* Mn5Ga2Ge (I-4m2), +1% biaxial strain in the (001) plane: HSE12s (remark: not the ground state) D(E) averaged from about 0.4 eV below to about 0.4 eV above EF 0.371 states/eV per atom, highest spin magnetic moment among all atomic sites 4.181 Bohr magnetons